Simulation summary

N12 predicts that CaLaNi2Si4 (Amm2) has a density of states within about 0.2 eV of the Fermi level of 0.430 states/eV per atom.

r2SCAN+rVV10 gives Nb3Co2Mo2 (No. 166) a density of states within about 0.2 eV of the Fermi level of 0.784 states/eV per atom, a spin polarisation near the Fermi level of 12.10 % and a largest spin moment on one atom of 1.818 μB.

LDA predicts that bcc Fe has a density of states within about 0.2 eV of the Fermi level of 0.957 states/eV per atom, a mean Fermi velocity of 4.226 10⁵ m/s, a spin polarisation near the Fermi level of 41.36 % and a largest spin moment on one atom of 2.097 μB. Experiment gives it an ordered moment of 2.175 μB (α, for Fe, 300 K, spin moment).

SCAN+rVV10 predicts that Ba3Ag2Bi4 (No. 12) has a density of states within about 0.2 eV of the Fermi level of 0.197 states/eV per atom.